Computed values

an isolated Mo adatom on Ru(0001) whose top layer contains Ir at a fraction of 1/4 was studied in r2SCAN+rVV10 (remark: this method missed its lab check on metal adatoms; the program warned about an electronic state; the added element's arrangement is assumed), where its adatom adsorption energy, E_ads = E(slab+atom) − E(slab) − E(atom) equals -4.964 eV.
a single Mo adatom on Cu(100) with Ga in a quarter of its top layer was studied in DFT-PBEsol (remark: the same calculation in r2SCAN+rVV10 missed its lab check on metal adatoms; the adatom is metastable, as it's lower once it enters or rearranges the surface; the added element's arrangement is assumed), where its adatom adsorption energy, E_ads = E(slab+atom) − E(slab) − E(atom) equals -3.149 eV.
Within r2SCAN+rVV10, a single Au adatom on W(110) (remark: this method missed its lab check on metal adatoms) is found to have an adatom adsorption energy, E_ads = E(slab+atom) − E(slab) − E(atom) of -4.223 eV.
a single Ag adatom on the Mo(110) surface was studied in DFT-PBEsol (remark: the same calculation in r2SCAN+rVV10 missed its lab check on metal adatoms), where its adatom adsorption energy, E_ads = E(slab+atom) − E(slab) − E(atom) equals -3.031 eV.